Calculated properties

r²SCAN predicts that the lithium iron tin oxide LiFeSn2O6 (R3, No. 146) has an enthalpy of formation of -1.87 eV/atom.

PBEsol+D3 predicts that Mg2Si2P3As (C2, No. 5) (remark: doubtful: it includes the strain energy of another functional's geometry) has an enthalpy of formation of -0.40 eV/atom.

rVV10 predicts that Sb6S3Se2Te4 (Cm, No. 8) has an enthalpy of formation of -0.21 eV/atom.

HSE06 predicts that K2PbMoWO8 (R3m) has an enthalpy of formation of -2.02 eV/atom.